Calculated properties

Crystal	Space group	Functional	Remark	Result	lab value
boron subphosphide	R-3m	the RPA on formation and cohesion (on r2SCAN's orbitals)	-	energy of formation from the elements within the RPA -0.33 eV/atom; RPA cohesive energy 5.60 eV/atom	formation enthalpy -129.7 kJ/mol, or -0.19204 eV/atom (298 K, from white phosphorus; uncertainty up to 25 kcal/mol; assumed Debye temperature used, vapour equilibrium)
CaIn	I4/mmm	the RPA on formation and cohesion (on r2SCAN's orbitals)	from fcc In	energy of formation from the elements within the RPA -0.447 eV/atom	-
antifluorite K2O	Fm-3m	the RPA on formation and cohesion (on r2SCAN's orbitals)	-	energy of formation from the elements within the RPA -1.20 eV/atom	formation enthalpy -86.4 kcal/mol (anti-fluorite, 298 K)
rutile SnO2	P42/mnm	the RPA on formation and cohesion (on r2SCAN's orbitals)	from white Sn	energy of formation from the elements within the RPA -1.95 eV/atom	formation enthalpy -580.7 kJ/mol (tetragonal, 298 K)
Li2PtIn8	P4/mmm	the RPA on formation and cohesion (on r2SCAN's orbitals)	from fcc In	energy of formation from the elements within the RPA -0.242 eV/atom	-
cadmium carbodiimide	R-3m	the RPA on formation and cohesion (on r2SCAN's orbitals)	-	energy of formation from the elements within the RPA 0.11 eV/atom; RPA cohesive energy 4.31 eV/atom	-
ZrFeSi	Pnma	the RPA on formation and cohesion (on r2SCAN's orbitals)	from hcp Zr	energy of formation from the elements within the RPA -0.695 eV/atom	-
KInO2	R-3m	the RPA on formation and cohesion (on r2SCAN's orbitals)	from fcc In	energy of formation from the elements within the RPA -1.85 eV/atom	-
sulvanite (Cu3VS4)	-	the RPA on formation and cohesion (on r2SCAN's orbitals)	-	energy of formation from the elements within the RPA -0.659 eV/atom	-
LaAgTa2O7	I-4m2	the RPA on formation and cohesion (on r2SCAN's orbitals)	-	energy of formation from the elements within the RPA -2.82 eV/atom	-
ReRh2Pt2	I4/mmm	the RPA on formation and cohesion (on r2SCAN's orbitals)	-	energy of formation from the elements within the RPA -0.10 eV/atom; RPA cohesive energy 6.17 eV/atom	-
Y2Ir2Ge	Immm	the RPA on formation and cohesion (on r2SCAN's orbitals)	-	energy of formation from the elements within the RPA -0.89 eV/atom; RPA cohesive energy 6.27 eV/atom	-
LaFe2H6	P6/mmm	the RPA on formation and cohesion (on r2SCAN's orbitals)	-	energy of formation from the elements within the RPA -0.25 eV/atom	-
Ba6N3Br2F	C2/m	the RPA on formation and cohesion (on r2SCAN's orbitals)	-	energy of formation from the elements within the RPA -1.53 eV/atom; RPA cohesive energy 3.88 eV/atom	-
stannite Cu2BeSnS4	-	the RPA on formation and cohesion (on r2SCAN's orbitals)	from white Sn	energy of formation from the elements within the RPA -0.66 eV/atom	-
ScRh2Si2	I4/mmm	the RPA on formation and cohesion (on r2SCAN's orbitals)	-	energy of formation from the elements within the RPA -0.98 eV/atom; RPA cohesive energy 5.81 eV/atom	-
Hf2ZnC	P63/mmc	the RPA on formation and cohesion (on r2SCAN's orbitals)	-	energy of formation from the elements within the RPA -0.567 eV/atom; RPA cohesive energy 5.79 eV/atom	-
Ti3S	Cmcm	the RPA on formation and cohesion (on r2SCAN's orbitals)	from hcp Ti	energy of formation from the elements within the RPA -0.85 eV/atom	-
zinc-blende indium monophosphide	F-43m	the RPA on formation and cohesion (on r2SCAN's orbitals)	from fcc In	energy of formation from the elements within the RPA -0.312 eV/atom	formation enthalpy -88.7 kJ/mol (298 K)
ZrNi2ZnAl4	I4/mmm	the RPA on formation and cohesion (on r2SCAN's orbitals)	from hcp Zr	energy of formation from the elements within the RPA -0.55 eV/atom	-
magnesium metaborate	C2/c	the RPA on formation and cohesion (on r2SCAN's orbitals)	-	energy of formation from the elements within the RPA -2.79 eV/atom; RPA cohesive energy 5.99 eV/atom	-
dolomite-type SrSn(BO3)2	-	the RPA on formation and cohesion (on r2SCAN's orbitals)	from white Sn	energy of formation from the elements within the RPA -2.68 eV/atom	-
LaPt6Ga4	P-6m2	the RPA on formation and cohesion (on r2SCAN's orbitals)	-	energy of formation from the elements within the RPA -0.836 eV/atom	-
Ba2AuIn3	Cm	the RPA on formation and cohesion (on r2SCAN's orbitals)	from fcc In	energy of formation from the elements within the RPA -0.565 eV/atom	-